We ran MACE-MPA-0 (machine-learned potential) on Rh<sub>4</sub>CoNiAl<sub>6</sub> in No. 12 (remark: without LO-TO splitting) and found that its highest phonon wavenumber at q = 0 (without LO–TO splitting) is 338 cm⁻¹. We ran HISS on MnWB in No. 127 (remark: doubtful; without LO-TO splitting) and found that its highest phonon wavenumber at q = 0 (without LO–TO splitting) is 640 cm⁻¹. We ran SevenNet-0 (machine-learned potential) on Ni<sub>9</sub>Cd<sub>3</sub>CN<sub>2</sub> in No. 164 (remark: without LO-TO splitting) and found that its highest phonon wavenumber at q = 0 (without LO–TO splitting) is 650 cm⁻¹. We ran PET-OMat-S+D3(BJ) (machine-learned potential) on AgCdSbS4 in I-4 (remark: without LO-TO splitting) and found that its highest phonon wavenumber at q = 0 (without LO–TO splitting) is 360 cm⁻¹. When CsSr<sub>2</sub>BiO<sub>5</sub> in No. 71 is calculated with SevenNet-l3i5 (machine-learned potential) (remark: without LO-TO splitting), the highest phonon wavenumber at q = 0 (without LO–TO splitting) is 548 cm⁻¹. We ran HSE12s on LuPt2Al in Fm-3m (remark: without LO-TO splitting) and found that its highest phonon wavenumber at q = 0 (without LO–TO splitting) is 206 cm⁻¹. We ran SevenNet-0 (machine-learned potential) on Rb<sub>2</sub>NaP in No. 194 (remark: without LO-TO splitting) and found that its highest phonon wavenumber at q = 0 (without LO–TO splitting) is 161 cm⁻¹. We ran r²SCAN on ordered Sc<sub>0.75</sub>Ga<sub>0.25</sub>N in No. 187 (remark: without LO-TO splitting) and found that its highest phonon wavenumber at q = 0 (without LO–TO splitting) is 676 cm⁻¹.